DFT results

ferroelectric orthorhombic hafnium dioxide, pair made of a Zr dopant on a Hf site and a F dopant on an O site (Zr_Hf–F_O), charge 0, spin 1/2, on the O site with 3 Hf at a mean 2.10 Å, about C1 symmetry, nucleus: Hf with 7 O at 2.06 to 2.25 Å, 3.22 Å from the atom with the most spin by DD-PBE0 on HSE06 geometries (remark: the electron may be partly the host's own) => Voronoi spin population of the atom 0.095 electrons
4H-carborundum, pair made of N in an interstitial position and a Ti dopant on a Si site (N_i–Ti_Si), 4H polytype, charge 0, spin 1/2, on the quasi-cubic site of Si, about Cs symmetry, nucleus: C with 1 N at 1.34 Å, 2 Si at 1.85 Å and 1 Ti at 2.05 Å, 1.34 Å from the atom with the most spin by r²SCAN on HSE06 geometries => Voronoi spin population of the atom 0.138 electrons
beta-Si3N4 (P63/m), Al on Si's site next to Al on Si's site, charge -1, spin 1/2, about Cs symmetry, nucleus: Si with 4 N at 1.74 Å, 3.33 Å from the atom with the most spin, mean of 2 alike by PBEsol on HSE06 geometries => Voronoi spin population of the atom 0.001 electrons
diamond cubic Si (Fd-3m), Zn on Si's site next to interstitial Co, charge 0, spin 1/2, about Cs symmetry, nucleus: Si with 4 Si at 2.33 to 2.39 Å and 1 Co at 2.46 Å, 2.46 Å from the atom with the most spin by DFT-HSE06 (remark: the ground state is unsure; may be spin-contaminated) => Voronoi spin population of the atom 0.001 electrons, spin-up minus spin-down s occupation in the atom's PAW sphere 0.002 electrons, p-orbital spin population in the atom's PAW sphere 0.011 electrons, d-orbital spin population in the atom's PAW sphere -0.007 electrons
sinoite (disilicon dinitride oxide), pair made of an O-on-N antisite defect and an Al dopant on a Si site (O_N–Al_Si), charge -1, spin 1/2, about C1 symmetry, nucleus: Al with 2 O at 1.71 to 1.74 Å and 2 N at 1.83 to 1.84 Å, part of the defect, 3.65 Å from the atom with the most spin by PBEsol on HSE06 geometries (remark: this charge is never the stable one) => Voronoi spin population of the atom 0.000 electrons
hexagonal La2O3 (P-3m1), F on O's site next to Sr on La's site, charge +1, spin 1/2, on the O site with 6 La at a mean 2.73 Å, about C1 symmetry, nucleus: La with 7 O at 2.29 to 2.82 Å, 2.82 Å from the atom with the most spin by DD-PBE0 on HSE06 geometries (remark: a lower, rearranged state exists) => Voronoi spin population of the atom 0.000 electrons
beta-gallia, pair made of a N dopant on an O site and a Mg dopant on a Ga site (N_O–Mg_Ga), charge +3, spin 1/2, on the O site with 3 Ga at a mean 1.91 Å and the Ga site with 6 O at a mean 2.00 Å, about C1 symmetry, nucleus: Mg with 5 O at 1.93 to 2.17 Å, part of the defect, 2.62 Å from the atom with the most spin by DD-PBE0 on HSE06 geometries => Voronoi spin population of the atom 0.005 electrons
2H-aluminium nitride, pair made of a native N interstitial and an Y dopant on an Al site (N_i–Y_Al), charge 0, spin 1/2, about Cs symmetry, nucleus: Y with 6 N at 2.16 to 2.86 Å, part of the defect, 2.28 Å from the atom with the most spin by r²SCAN on HSE06 geometries => Voronoi spin population of the atom 0.042 electrons
corundum (aluminium oxide), Rh in an interstitial position (Rh_i), charge +2, spin 1/2, about Ci symmetry, nucleus: Rh with 6 O at 2.01 to 2.16 Å and 2 Al at 2.27 to 2.28 Å, part of the defect and with the most spin by DD-PBE0 on HSE06 geometries => Voronoi spin population of the atom 0.725 electrons
rutile SnO2 (P42/mnm), Hg on Sn's site, charge 0, spin 1, about D2h symmetry, nucleus: Hg with 6 O at 2.13 to 2.17 Å, part of the defect and with the most spin by r²SCAN on HSE06 geometries => Voronoi spin population of the atom 0.440 electrons
wurtzite GaN (P63mc), Re on Ga's site, charge +2, spin 1, about C3v symmetry, nucleus: N with 4 Ga at 1.93 to 1.96 Å, 3.77 Å from the atom with the most spin, mean of 6 alike by r²SCAN on HSE06 geometries => Voronoi spin population of the atom 0.005 electrons
monoclinic zirconium oxide, pair made of a Ga dopant on a Zr site and a F dopant on an O site (Ga_Zr–F_O), charge +1, spin 1/2, on the O site with 3 Zr at a mean 2.09 Å, about C1 symmetry, nucleus: Ga with 5 O at 1.90 to 2.12 Å, part of the defect, 2.12 Å from the atom with the most spin by DFT-HSE06 (remark: a lower, rearranged state exists) => Voronoi spin population of the atom -0.008 electrons, spin-up minus spin-down s occupation in the atom's PAW sphere -0.003 electrons, p-orbital spin population in the atom's PAW sphere -0.006 electrons, d-orbital spin population in the atom's PAW sphere -0.001 electrons